Simulation summary

According to PBE+D3, a two-dimensional (2D) nanosheet of SnZnSe2 (two layers, parallel, Se over a hollow) (remark: doubtful) has an electron affinity (EA) of 5.62 eV.